Simulation summary

Crystal, Symmetry, Case, Theory, Result
Al4 Co6 Ta1 Ti1, Pmm2, -, r2SCAN meta-GGA, density of electronic states g(E) within roughly 0.4 eV on either side of the Fermi level 0.334 states/eV per atom; spin polarisation near the Fermi level 58.45 %; maximum atom-resolved spin moment 0.909 μB
Mo1 O3 S6 W2, Cmmm, -, DFT (PBEsol), density of electronic states g(E) within roughly 0.4 eV on either side of the Fermi level 0.310 states/eV per atom
Co1 Ni1 Si4, R-3m, "Au_Ni defect, substitution level 1/4", optB88-vdW, density of electronic states g(E) within roughly 0.4 eV on either side of the Fermi level 0.191 states/eV per atom
O1 Sn1, -, "Sb_Sn defect in a sheet, dopant: Sb, 25%", MS2, density of electronic states g(E) within roughly 0.4 eV on either side of the Fermi level 0.513 states/eV per atom